amorphous InGaZnO4 (cooled at 270 K/ps), O atom (bonded to 2 In and 1 Ga at 1.80 to 2.17 Å), defect-free, quenched sample 2 by r2SCAN with semicore states (remark: such values missed their lab check; a learned potential made the glass) -> quadrupole coupling C_Q of ¹⁷O 4.66 MHz